First-principles data

When RbTlNiBr6 (space group P312) is calculated with r2SCAN+U+rVV10, the quadrupole coupling size (Br) is 189 MHz and the highest NQR line (Br) is 103 MHz.

When tetragonal Mg$_{2}$Ru$_{5}$GeSi$_{2}$ (space group P4/mbm) is calculated with r2SCAN, the quadrupole coupling size (Ge) is 33.1 MHz, the highest NQR line (Ge) is 5.51 MHz, the field gradient Vzz (Si) is 0.35 ×10²¹ V/m² and the field gradient's asymmetry (Si) is 0.26.

We ran r2SCAN on orthorhombic Ba$_{2}$ZrO$_{4}$ (space group Pbam) and found that its quadrupole coupling size (Zr) is 60.3 MHz and its highest NQR line (Zr) is 16.1 MHz.

When BaSrSb4 (space group Pm) is calculated with r2SCAN+rVV10, the quadrupole coupling size (Sr) is 13.5 MHz and the highest NQR line (Sr) is 2.25 MHz.

When LaCe2Cu2Al7 (space group R-3m) is calculated with r2SCAN, the quadrupole coupling size (Cu) is 4.70 MHz and the highest NQR line (Cu) is 2.35 MHz.

We ran r2SCAN on tetragonal BaPdSn$_{2}$Ge (space group I4mm) and found that its quadrupole coupling size (Pd) is 42.2 MHz, its highest NQR line (Pd) is 12.7 MHz, its field gradient Vzz (Sn) is 17.4 ×10²¹ V/m², its field gradient's asymmetry (Sn) is 0.43, its field gradient Vzz (Ge) is -6.13 ×10²¹ V/m² and its field gradient's asymmetry (Ge) is 0.00.

When orthorhombic CsLuCoSe$_{3}$ (space group Cmcm) is calculated with r2SCAN+rVV10, the quadrupole coupling size (Lu) is 633 MHz, the highest NQR line (Lu) is 135 MHz, the field gradient Vzz (Co) is 1.18 ×10²¹ V/m², the field gradient's asymmetry (Co) is 0.95, the quadrupole coupling size (Co) is 12.0 MHz and the highest NQR line (Co) is 2.33 MHz.

When C15H10ClFO (space group P-1) is calculated with r2SCAN+rVV10, the quadrupole coupling size (Cl) is 68.3 MHz, the highest NQR line (Cl) is 34.3 MHz, the field gradient Vzz (F) is 27.0 ×10²¹ V/m² and the field gradient's asymmetry (F) is 0.21.

We ran r2SCAN+U on monoclinic CoIn$_{2}$NpO$_{8}$ (space group C2/m) and found that its quadrupole coupling size (In) is 158 MHz and its highest NQR line (In) is 25.4 MHz.

When tetragonal HfCo$_{2}$Ir (space group P4/mmm) is calculated with r2SCAN, the quadrupole coupling size (Co) is 37.8 MHz and the highest NQR line (Co) is 8.11 MHz.

We ran r2SCAN on hexagonal TaIrGa (space group P$\bar{6}$m2) and found that its quadrupole coupling size (Ga) is 55.6 MHz and its highest NQR line (Ga) is 27.8 MHz.

We ran r2SCAN on orthorhombic Hf$_{2}$ZrFe$_{4}$Si$_{4}$ (space group Immm) and found that its quadrupole coupling size (Zr) is 15.7 MHz, its highest NQR line (Zr) is 4.67 MHz, its field gradient Vzz (Fe) is -4.18 ×10²¹ V/m² and its field gradient's asymmetry (Fe) is 0.22.

When hexagonal Hf$_{4}$AuGeN$_{2}$ (space group P$\bar{6}$m2) is calculated with r2SCAN, the quadrupole coupling size (N) is 0.248 MHz and the highest NQR line (N) is 0.186 MHz.

When Sr8NiMn2N8 (space group C2/m) is calculated with r2SCAN, the quadrupole coupling size (Mn) is 12.2 MHz and the highest NQR line (Mn) is 3.63 MHz.

When triclinic BaAg$_{2}$VSe$_{3}$S (space group P1) is calculated with r2SCAN+rVV10, the quadrupole coupling size (V) is 4.23 MHz, the highest NQR line (V) is 0.902 MHz, the field gradient Vzz (S) is 5.41 ×10²¹ V/m², the field gradient's asymmetry (S) is 0.09, the quadrupole coupling size (S) is 9.08 MHz and the highest NQR line (S) is 4.55 MHz.

When tetragonal La$_{2}$IrPdC (space group P4/mmm) is calculated with r2SCAN, the quadrupole coupling size (Pd) is 29.2 MHz, the highest NQR line (Pd) is 8.77 MHz, the field gradient Vzz (C) is -3.81 ×10²¹ V/m² and the field gradient's asymmetry (C) is 0.00.

When hexagonal MgGa$_{2}$ (space group P6$_{3}$/mmc) is calculated with r2SCAN, the quadrupole coupling size (Ga) is 11.4 MHz and the highest NQR line (Ga) is 5.70 MHz.

We ran r2SCAN on orthorhombic KZnScS$_{3}$ (space group Cmcm) and found that its quadrupole coupling size (Zn) is 10.1 MHz, its highest NQR line (Zn) is 3.02 MHz, its field gradient Vzz (Sc) is 2.59 ×10²¹ V/m², its field gradient's asymmetry (Sc) is 0.21, its quadrupole coupling size (Sc) is 13.8 MHz and its highest NQR line (Sc) is 2.94 MHz.

We ran r2SCAN+rVV10 on TaVSe4 (space group C2/m) and found that its quadrupole coupling size (V) is 7.13 MHz and its highest NQR line (V) is 1.53 MHz.

When monoclinic La$_{2}$Mn$_{2}$C$_{3}$ (space group C2/m) is calculated with r2SCAN, the quadrupole coupling size (Mn) is 32.4 MHz and the highest NQR line (Mn) is 9.30 MHz.

When tetragonal ZrVAs (space group I4/mmm) is calculated with r2SCAN, the quadrupole coupling size (V) is 3.23 MHz, the highest NQR line (V) is 0.685 MHz, the field gradient Vzz (As) is 1.73 ×10²¹ V/m², the field gradient's asymmetry (As) is 0.00, the quadrupole coupling size (As) is 13.0 MHz and the highest NQR line (As) is 6.49 MHz.

When monoclinic ScZrCu$_{3}$ (space group C2/m) is calculated with r2SCAN, the quadrupole coupling size (Zr) is 22.8 MHz and the highest NQR line (Zr) is 6.46 MHz.

We ran r2SCAN on Zr2Be2Cd (space group Cmmm) and found that its quadrupole coupling size (Be) is 0.236 MHz, its highest NQR line (Be) is 0.118 MHz, its field gradient Vzz (Cd) is -10.6 ×10²¹ V/m² and its field gradient's asymmetry (Cd) is 0.92.

We ran r2SCAN+rVV10 on tetragonal SrGa$_{2}$Se$_{4}$ (strontium selenogallate) (space group I422) and found that its quadrupole coupling size (Ga) is 5.24 MHz, its highest NQR line (Ga) is 2.97 MHz, its field gradient Vzz (Se) is -21.9 ×10²¹ V/m² and its field gradient's asymmetry (Se) is 0.37.